DFT results

BaBrI, sheet / PW91 (remark: doubtful) / EA: 2.5 eV
NiO₈Cl₂, freestanding sheet / GGA-PBE / EA: 6.1 eV
tungsten(IV) selenide, freestanding sheet / GGA-PBE / EA: 3.5 eV
molybdenum(IV) selenide, freestanding sheet, +2.4% uniaxial strain in its plane, at right angles to a shortest lattice vector / GGA-PBE / EA: 4.0 eV
SnSb₂Te₄, freestanding sheet, +1.2% biaxial strain in its plane / HSE / EA: 4.5 eV
CdI2, sheet, +1.5% biaxial strain in its plane / HSE / EA: 3.5 eV
Pb₂Sn₂I₇Br, freestanding sheet / r²SCAN (remark: doubtful) / EA: 3.9 eV
W₂SeS₃, freestanding sheet / HSE06@PBE (remark: doubtful) / EA: 3.1 eV
MoSSe, freestanding sheet, +4.8% biaxial strain in its plane / r²SCAN / EA: 4.9 eV
BiSb₃S₃Te₃, freestanding sheet / GGA-PBE (remark: doubtful) / EA: 4.2 eV
tin(II) oxide, freestanding sheet, +0.5% biaxial strain in its plane / DFT-LDA / EA: 3.3 eV
InGaTe2, sheet / HSE03 (remark: doubtful) / EA: 3.7 eV